{"compound": "wurtzite AlN", "space_group": "P63mc", "system": "Li on Al's site next to Zn on Al's site, charge 0, spin 3/2, about Cs symmetry", "method": "r2SCAN on HSE06 geometries", "integrated spin density summed over all Al sites [electrons]": 0.00, "integrated spin density summed over all Li sites [electrons]": 0.10, "integrated spin density summed over all N sites [electrons]": 2.85, "integrated spin density summed over all Zn sites [electrons]": 0.05}